Simulation summary

Within r2SCAN meta-GGA, Dy3Ni19B10 (dysprosium nickel boride) [C2/m] is found to have an average Bader charge of Dy of 1.64 e, an average Bader charge of Ni of -0.09 e and an average Bader charge of B of -0.32 e.
the Cr-Ni-Ga compound CrNi12Ga3 [P4/mmm] was studied in r2SCAN meta-GGA, where its average Bader charge of Cr equals 0.87 e, its average Bader charge of Ni equals -0.18 e and its average Bader charge of Ga equals 0.45 e.